DFT results

formula & system & method & total spin population on the Ga atoms [electrons] & total spin population on the Ge atoms [electrons] & total spin population on the N atoms [electrons] \\
\hline
wurtzite GaN & defect pair of a substitutional Ge impurity at the Ga site and a N interstitial, spin-1/2 center with charge +1 and roughly C1 symmetry & PBEsol on HSE06 geometries & 0.07 & 0.02 & 0.91 \\